First-principles data

Hf3S5Se5Zr2 (space group Cm, No. 8) was studied in r2SCAN+D3(BJ), where its harmonic mean of the directional hole effective masses equals 0.308 mₑ.
Within TASK, In2Al3P4Sb (space group R3m) is found to have a harmonic mean of the directional hole effective masses of 0.306 mₑ.
Within GGA-PBEsol, Ba2Br3ClH2 (space group Pm, No. 6) is found to have a harmonic mean of the directional hole effective masses of 1.024 mₑ, a Voigt–Reuss–Hill shear modulus of 10.44 GPa, a Young's modulus (Voigt–Reuss–Hill average) of 28.01 GPa, a maximum zone-centre vibrational frequency of the computational cell of 4113 cm⁻¹, a mixing enthalpy with respect to P2/m BaHBr2 and P2/m BaHCl2 of 6.960 meV per atom and a ν_VRH of 0.341.
Within r2SCAN+D3(BJ), a free-standing 2D crystal of 2H-MoSSe (space group P6_3mc, No. 186) (number of layers: 3) (remark: doubtful: the gap is so narrow that the bands may be inverted) is found to have a harmonic mean of the directional hole effective masses of 1.203 mₑ.
BiCl4Sb3Se4 (space group Cm, No. 8) was studied in HSE06+D3(BJ), where its harmonic mean of the directional hole effective masses equals 0.799 mₑ and its maximum zone-centre vibrational frequency of the computational cell equals 233.9 cm⁻¹.
Within r²SCAN, In3Ga3P4Sb2 (space group Cm) is found to have a harmonic mean of the directional hole effective masses of 0.138 mₑ and a mixing enthalpy with respect to Cm Ga3P2Sb and Cm In3P2Sb of 8.653 meV per atom.
Al3As4In2P (space group Cm, No. 8) was studied in r²SCAN, where its harmonic mean of the directional hole effective masses equals 0.374 mₑ.
Within GGA-PBEsol, ordered MgS0.2Te0.8 (space group I-4m2, No. 119) is found to have a harmonic mean of the directional hole effective masses of 0.458 mₑ, a Voigt–Reuss–Hill shear modulus of 12.16 GPa, a Young's modulus (Voigt–Reuss–Hill average) of 33.05 GPa, a stiffness matrix element C11 of 61.25 GPa and a stiffness matrix element C12 of 26.16 GPa.
A sheet of PbCdI4 (space group C2/m) (1 layer) was studied in rVV10, where its harmonic mean of the directional hole effective masses equals 0.796 mₑ.
CdCsLiO2 (space group C2/m, No. 12) was studied in BLYP (remark: doubtful), where its harmonic mean of the directional hole effective masses equals 2.915 mₑ.
Within GGA-PBEsol, ordered Mg0.2Cd0.8Te (space group R3m, No. 160) is found to have a harmonic mean of the directional hole effective masses of 0.194 mₑ.
Within GGA-PBEsol, BCuSTe (space group I2_12_12_1, No. 24) is found to have a harmonic mean of the directional hole effective masses of 0.302 mₑ, a Voigt–Reuss–Hill shear modulus of 43.51 GPa, a Young's modulus (Voigt–Reuss–Hill average) of 113.0 GPa, a maximum zone-centre vibrational frequency of the computational cell of 614.9 cm⁻¹, a ν_VRH of 0.299 and a longitudinal sound speed in the polycrystalline material of 5.165 km/s.
CSi5Sn2 (space group I-4, No. 82) was studied in r²SCAN, where its harmonic mean of the directional hole effective masses equals 0.301 mₑ, its Voigt–Reuss–Hill shear modulus equals 65.24 GPa, its Young's modulus (Voigt–Reuss–Hill average) equals 159.4 GPa, its stiffness matrix element C11 equals 161.3 GPa, its stiffness matrix element C12 equals 59.58 GPa and its stiffness matrix element C13 equals 66.38 GPa.
GePd3PtSi2SnZr4 (space group Cm, No. 8) was studied in GGA-PBEsol, where its harmonic mean of the directional hole effective masses equals 0.574 mₑ and its mixing enthalpy with respect to Pm Zr4Pt4SnGeSi2 and Pm Zr4Pd4SnGeSi2 equals 0.505 meV per atom.
zircon-type scandium orthoarsenate (space group I4_1/amd, No. 141) was studied in TASK, where its harmonic mean of the directional hole effective masses equals 2.594 mₑ.
AgITe (space group C2/m, No. 12) was studied in LDA, where its harmonic mean of the directional hole effective masses equals 1.468 mₑ.